Simulation summary

Q: What does r2SCAN give for a carbon–lanthanum defect pair (C_O–La_Al) in α-aluminium oxide [R-3c] (net charge 0 e) (remark: such values missed their lab check)?
A: The initial-state O 1s BE shift vs. pristine bulk (one atom at 3.0 Å from the defect center, lower-valued of 2 distinct environments there) is -0.46 eV, the O 1s BE shift vs. defect-free bulk in the initial-state approximation (single atom 3.0 Å from the defect centre, higher-valued of 2 environments at this distance) is -0.09 eV, the initial-state O 1s BE shift vs. pristine bulk (one atom, 3.1 Å from defect center) is -0.25 eV, the initial-state O 1s BE shift vs. pristine bulk (one atom, 3.3 Å from defect center) is -0.09 eV and the initial-state O 1s BE shift vs. pristine bulk (one atom, 3.5 Å from defect center) is -0.55 eV.

Q: What does r2SCAN give for a hafnium–zirconium defect pair (Hf_La–Zr_La) in hexagonal lanthanum(III) oxide (q = 0, 4-fold coordinated O site, host O–La bond lengths 2.37–2.45 Å) (remark: such values missed their lab check)?
A: The initial-state O 1s BE shift vs. pristine bulk (one atom, 1.3 Å from defect center) is -0.14 eV, the initial-state O 1s BE shift vs. pristine bulk (one atom, 1.6 Å from defect center) is 0.28 eV, the initial-state chemical shift of the O 1s binding energy with respect to the defect-free host, averaged over 2 atoms located 2.7 Å from the center of the defect is 0.20 eV, the initial-state chemical shift of the O 1s binding energy with respect to the defect-free host, averaged over 2 atoms located 3.1 Å from the center of the defect is 0.30 eV, the initial-state chemical shift of the O 1s binding energy with respect to the defect-free host, averaged over 2 atoms located 3.6 Å from the center of the defect is -0.32 eV and the initial-state chemical shift of the O 1s binding energy with respect to the defect-free host, averaged over 2 atoms located 3.8 Å from the center of the defect is 0.31 eV.

Q: What does r2SCAN give for an aluminum–titanium defect pair (Al_Zr–Ti_Hf) in ordered Hf0.5Zr0.5O2 [Pc] (-1 charge state, polar o-phase, Hf and Zr ordered on alternate (001) planes) (remark: such values missed their lab check)?
A: The initial-state O 1s BE shift vs. pristine bulk (one atom, 4.0 Å from defect center) is -0.09 eV.

Q: What does r2SCAN give for Ca on Zr's site next to N on O's site in monoclinic ZrO2 [P21/c] (charge +3, on the O site with 3 Zr at 2.05 to 2.16 Å) (remark: such values missed their lab check)?
A: The initial-state O 1s BE shift vs. pristine bulk (one atom, 1.3 Å from defect center) is 4.94 eV, the initial-state O 1s BE shift vs. pristine bulk (one atom, 2.0 Å from defect center) is 0.31 eV, the initial-state O 1s BE shift vs. pristine bulk (one atom, 2.5 Å from defect center) is 0.20 eV, the initial-state O 1s BE shift vs. pristine bulk (one atom, 2.9 Å from defect center) is 4.45 eV, the initial-state O 1s BE shift vs. pristine bulk (one atom, 3.0 Å from defect center) is 0.34 eV and the initial-state O 1s BE shift vs. pristine bulk (one atom, 3.2 Å from defect center) is 0.14 eV.

Task: estimate the r2SCAN result for a silicon–zinc defect pair (Si_Ga–Zn_Ga) in β-gallia (q = 0, 4-fold coordinated Ga site, host Ga–O bond lengths 1.84–1.87 Å) (remark: such values missed their lab check).
Answer: initial-state O 1s BE shift vs. pristine bulk (one atom, 1.0 Å from defect center) -0.07 eV, initial-state O 1s BE shift vs. pristine bulk (one atom at 2.2 Å from the defect center, lower-valued of 2 distinct environments there) 0.05 eV, O 1s BE shift vs. defect-free bulk in the initial-state approximation (single atom 2.2 Å from the defect centre, higher-valued of 2 environments at this distance) 0.37 eV, initial-state O 1s BE shift vs. pristine bulk (one atom, 2.4 Å from defect center) -0.63 eV, initial-state O 1s BE shift vs. pristine bulk (one atom, 2.5 Å from defect center) -0.42 eV and initial-state O 1s BE shift vs. pristine bulk (one atom at 3.0 Å from the defect center, lower-valued of 2 distinct environments there) -0.06 eV

Q: What does r2SCAN give for a silicon–tantalum defect pair (Si_Hf–Ta_Hf) in baddeleyite-type hafnium dioxide (net charge +1 e) (remark: such values missed their lab check)?
A: The initial-state O 1s BE shift vs. pristine bulk (one atom at 1.6 Å from the defect center, lower-valued of 2 distinct environments there) is -0.21 eV, the O 1s BE shift vs. defect-free bulk in the initial-state approximation (single atom 1.6 Å from the defect centre, higher-valued of 2 environments at this distance) is -0.02 eV, the initial-state O 1s BE shift vs. pristine bulk (one atom, 2.0 Å from defect center) is 0.73 eV, the initial-state O 1s BE shift vs. pristine bulk (one atom at 2.4 Å from the defect center, lower-valued of 2 distinct environments there) is 0.45 eV, the O 1s BE shift vs. defect-free bulk in the initial-state approximation (single atom 2.4 Å from the defect centre, higher-valued of 2 environments at this distance) is 0.82 eV and the initial-state O 1s BE shift vs. pristine bulk (one atom, 2.7 Å from defect center) is 0.30 eV.

Q: What does r2SCAN give for a gallium–vacancy defect pair (Ga_Mg–V_O) in magnesium monoxide (MgO) (net charge -1 e) (remark: such values missed their lab check)?
A: The initial-state chemical shift of the O 1s binding energy with respect to the defect-free host, averaged over 4 atoms located 2.6 Å from the center of the defect is -0.73 eV, the initial-state O 1s BE shift vs. pristine bulk (one atom, 3.1 Å from defect center) is -0.23 eV and the initial-state O 1s BE shift vs. pristine bulk (one atom, 3.4 Å from defect center) is -0.94 eV.

Q: What does r2SCAN give for a nitrogen–silicon defect pair (N_O–Si_Y) in cubic yttrium(III) oxide (q = 0, 6-fold coordinated Y site, host Y–O bond lengths 2.25–2.33 Å) (remark: such values missed their lab check)?
A: The initial-state O 1s BE shift vs. pristine bulk (one atom, 3.9 Å from defect center) is 0.03 eV and the initial-state O 1s BE shift vs. pristine bulk (one atom, 5.0 Å from defect center) is -0.26 eV.

Q: What does r2SCAN give for a gallium–gallium defect pair (Ga_Ti–Ga_Ti) in rutile titanium(IV) oxide [P42/mnm] (net charge -2 e) (remark: such values missed their lab check)?
A: The initial-state chemical shift of the O 1s binding energy with respect to the defect-free host, averaged over 2 atoms located 1.3 Å from the center of the defect is -0.22 eV, the initial-state chemical shift of the O 1s binding energy with respect to the defect-free host, averaged over 4 atoms located 2.5 Å from the center of the defect is -0.01 eV and the initial-state chemical shift of the O 1s binding energy with respect to the defect-free host, averaged over 4 atoms located 3.2 Å from the center of the defect is -0.14 eV.

Task: estimate the r2SCAN result for a fluorine–hydrogen defect pair (F_O–H_i) in tetragonal tin(II) oxide (net charge +2 e) (remark: such values missed their lab check).
Answer: initial-state O 1s BE shift vs. pristine bulk (one atom, 1.4 Å from defect center) 1.22 eV, initial-state O 1s BE shift vs. pristine bulk (one atom, 2.5 Å from defect center) 0.49 eV, initial-state O 1s BE shift vs. pristine bulk (one atom, 3.2 Å from defect center) 0.45 eV, initial-state O 1s BE shift vs. pristine bulk (one atom, 3.3 Å from defect center) 0.53 eV, initial-state O 1s BE shift vs. pristine bulk (one atom, 3.4 Å from defect center) 0.58 eV and initial-state O 1s BE shift vs. pristine bulk (one atom, 3.6 Å from defect center) 0.34 eV

Task: estimate the r2SCAN result for an aluminum–vacancy defect pair (Al_Si–V_O) in zircon (ZrSiO4) (net charge +1 e) (remark: such values missed their lab check).
Answer: initial-state O 1s BE shift vs. pristine bulk (one atom, 1.7 Å from defect center) 0.05 eV, initial-state chemical shift of the O 1s binding energy with respect to the defect-free host, averaged over 2 atoms located 1.9 Å from the center of the defect -0.63 eV, initial-state chemical shift of the O 1s binding energy with respect to the defect-free host, averaged over 2 atoms located 3.0 Å from the center of the defect 0.29 eV, initial-state O 1s BE shift vs. pristine bulk (one atom, 3.2 Å from defect center) 0.59 eV, initial-state chemical shift of the O 1s binding energy with respect to the defect-free host, averaged over 2 atoms located 3.4 Å from the center of the defect 0.45 eV and initial-state O 1s BE shift vs. pristine bulk (one atom, 3.5 Å from defect center) 0.51 eV

Task: estimate the r2SCAN result for a gallium–vacancy defect pair (Ga_In–V_In) in bixbyite indium sesquioxide (q = -1, 6-fold coordinated In site, host In–O bond lengths 2.13–2.23 Å) (remark: such values missed their lab check).
Answer: initial-state O 1s BE shift vs. pristine bulk (one atom, 1.3 Å from defect center) -0.97 eV, initial-state O 1s BE shift vs. pristine bulk (one atom, 2.0 Å from defect center) 0.86 eV, initial-state O 1s BE shift vs. pristine bulk (one atom, 2.7 Å from defect center) -0.02 eV, initial-state O 1s core-level shift (CLS, binding-energy scale) from the perfect lattice for one atom in the shell 2.8 Å from the defect center, ranked 3rd of the shell's 3 site classes by decreasing value -1.34 eV, initial-state O 1s core-level binding energy shift relative to the pristine crystal for an atom 2.8 Å from the defect center (2nd highest value among 3 inequivalent site types at that distance) -0.47 eV and initial-state O 1s core-level binding-energy shift relative to the perfect crystal (single atom 2.8 Å from the defect center, highest value among 3 inequivalent sites at that distance) -0.04 eV